DFT results

PBEsol predicts that Bi2S2Se (space group Immm, no. 71) has a Hill shear modulus of 13.34 GPa, a Young's modulus (Voigt–Reuss–Hill average) of 36.01 GPa, a Poisson's ratio (Voigt–Reuss–Hill average) of 0.349, a longitudinal wave speed cL in a polycrystal of 3.016 km/s, a polycrystalline shear wave velocity of 1.451 km/s and a θD^el of 157.4 K.

PET-OMAD-S (machine-learned potential) gives Ga4AlP4As (space group I-4m2, no. 119) a Hill shear modulus of 43.28 GPa, a Young's modulus (Voigt–Reuss–Hill average) of 109.1 GPa, a c11 of 142.1 GPa, a c12 of 29.20 GPa, a c13 of 56.59 GPa and a c33 of 115.2 GPa.

In the lab, ZrSiO4 (I41/amd) shows a shear modulus of 108.92 GPa (zircon, single crystal, 298 K, Hill average from single-crystal elastic constants, ultrasonic pulse), a Young's modulus of 195 GPa (zircon, 298 K), a C11 of 423 GPa (zircon), a C12 of 70.3 GPa (zircon), a C13 of 149.5 GPa (zircon, single crystal) and a C33 of 489.6 GPa (zircon). r2SCAN gives zircon-type ZrSiO4 a Hill shear modulus of 107.3 GPa, a Young's modulus (Voigt–Reuss–Hill average) of 278.2 GPa, a c11 of 421.6 GPa, a c12 of 66.39 GPa, a c13 of 154.2 GPa and a c33 of 480.3 GPa.

rigid-ion Morse (force field) gives Zn4Si3GeO12 (space group P-1, no. 2) a Hill shear modulus of 117.4 GPa, a Young's modulus (Voigt–Reuss–Hill average) of 302.0 GPa, a maximum phonon frequency at Γ (simulation cell) of 929.5 cm-1, an energy of mixing ΔE_mix (reference states: ZnGeO3 and ZnSiO3, both in space group Pnma) of 3.321 meV atom⁻¹, a Poisson's ratio (Voigt–Reuss–Hill average) of 0.286 and a longitudinal wave speed cL in a polycrystal of 8.225 km/s.

MACE-MPA-0 (machine-learned potential) gives the indium cobalt nickel antimonide In2CoNiSb2 (space group R3m, no. 160) a Hill shear modulus of 35.21 GPa, a Young's modulus (Voigt–Reuss–Hill average) of 91.38 GPa, a c11 of 120.8 GPa, a c12 of 51.15 GPa, a c13 of 55.10 GPa and a c33 of 113.5 GPa.

PET-OMat-S (machine-learned potential) predicts that the strontium gold phosphide Sr2AuP (space group R3m, no. 160) has a Hill shear modulus of 14.66 GPa, a Young's modulus (Voigt–Reuss–Hill average) of 37.27 GPa, a Poisson's ratio (Voigt–Reuss–Hill average) of 0.271, a longitudinal wave speed cL in a polycrystal of 3.004 km/s, a polycrystalline shear wave velocity of 1.684 km/s and a θD^el of 175.1 K.

PET-MAD-S 1.6+D3(BJ) (machine-learned potential) predicts that the hafnium titanium tin sulfide HfTiSnS6 (space group Cm, no. 8) has a Hill shear modulus of 22.36 GPa, a Young's modulus (Voigt–Reuss–Hill average) of 55.66 GPa, a maximum phonon frequency at Γ (simulation cell) of 359.7 cm-1 and a Poisson's ratio (Voigt–Reuss–Hill average) of 0.245.

SevenNet-0 (machine-learned potential) gives the scandium iron germanide ScFeGe (space group I4/mmm, no. 139) (remark: doubtful: it relaxed to a cell whose proportions differ from the given one's by over 8%) a Hill shear modulus of 31.47 GPa, a Young's modulus (Voigt–Reuss–Hill average) of 84.96 GPa, a c11 of 123.7 GPa, a c12 of 90.43 GPa, a c13 of 61.77 GPa and a c33 of 174.5 GPa.

SevenNet-l3i5+D3(BJ) (machine-learned potential) gives GaAl5As4Sb2 (space group P2) a Hill shear modulus of 26.73 GPa, a Young's modulus (Voigt–Reuss–Hill average) of 70.51 GPa, a Poisson's ratio (Voigt–Reuss–Hill average) of 0.319 and a HV (empirical estimate) of 4.037 GPa.

SevenNet-0 (machine-learned potential) predicts that Ag4TeO5 (space group I4/m, no. 87) has a Hill shear modulus of 22.83 GPa, a Young's modulus (Voigt–Reuss–Hill average) of 61.06 GPa, a c11 of 73.23 GPa, a c12 of 40.13 GPa, a c13 of 55.72 GPa and a c33 of 164.2 GPa.

MACE-MPA-0 (machine-learned potential) predicts that the lanthanum iron gallium carbide La2FeGaC (space group P4/mmm, no. 123) has a Hill shear modulus of 31.10 GPa, a Young's modulus (Voigt–Reuss–Hill average) of 81.84 GPa, a c11 of 125.5 GPa, a c12 of 42.10 GPa, a c13 of 36.01 GPa and a c33 of 197.8 GPa.

SevenNet-0 (machine-learned potential) predicts that BeCdHg3S5 (space group P1) has a Hill shear modulus of 18.24 GPa, a Young's modulus (Voigt–Reuss–Hill average) of 49.09 GPa, a maximum phonon frequency at Γ (simulation cell) of 484.7 cm-1, an energy of mixing ΔE_mix (reference states: BeCd4S5 and BeHg4S5, both in space group I-4) of 4.722 meV atom⁻¹, a Poisson's ratio (Voigt–Reuss–Hill average) of 0.346 and a longitudinal wave speed cL in a polycrystal of 3.535 km/s.